DFT results

Task: estimate the LDA result for KNiGaF6 (P312) (spins up-up-down).
Answer: net spin moment 0.07 Bohr magnetons per atom